Computed values

A (101)-cut slab of Ga2Ni2Sr (about 12 Å thick (on the ordered crystal's own axes)) was studied in PBEsol, where its work function equals 4.18 eV.
Within HSE06, the (11-20) face of ScYSe2 (space group R3m) (9.6 Å film) is found to have a work function of 3.09 eV.
Within MS-PBEl, the (100) face of Cu2Ti (space group Cmcm) (15.7 Å film) is found to have a work function of 4.75 eV.
Within r²SCAN, a (100)-cut slab of SnAgPd4 (about 8 Å thick (on the ordered crystal's own axes), with Au for the outermost Pd) is found to have a work function of 5.01 eV.
The (110) surface of PtSbSe (space group Pmn21) (9.6 Å film) was studied in PBEsol, where its work function equals 4.68 eV.
The (10-11) face of Sn3Pt2 (space group R-3c) (8.3 Å film) was studied in r2SCAN+SOC, where its work function equals 4.44 eV.
Within PBEsol, the (100) surface of MnFe5Ni6 (space group C2/m) (6.1 Å film) is found to have a work function of 5.03 eV.
The (010) surface of W2GeSi3 (space group P21/m) (9.1 Å film) was studied in r2SCAN+SOC, where its work function equals 4.37 eV.
A (0001) film of Fe2Co3 (about 10 Å thick ({111} on the underlying cubic axes), with Ru for the outermost Fe) was studied in r²SCAN (remark: doubtful), where its work function equals 5.37 eV.
Within TM, a (11-20) film of PdTe (about 10 Å thick, with Ni for the outermost Pd) is found to have a work function of 4.60 eV.
The (100) surface of Mo2CoB2 (space group Immm) (11.0 Å film) was studied in r²SCAN, where its work function equals 4.43 eV.
The (11-20) face of Ga4Ni2CoCa (space group R-3m) (10.0 Å film) was studied in AM05, where its work function equals 3.93 eV.
Within PBEsol, the (001) face of Ag3Au2 (space group C2/m) (4.5 Å film) is found to have a work function of 4.52 eV.
The (001) face of AgBa4Ge (space group C2/c) (9.2 Å film) was studied in PBEsol, where its work function equals 2.37 eV.
The (110) face of Cu5Ta (space group P4/mmm) (5.7 Å film) was studied in HSE06, where its work function equals 4.33 eV.
Within vdW-DF2, the (001) face of W2Nb2TaSi10 (space group Fmmm) (11.4 Å film) is found to have a work function of 4.37 eV.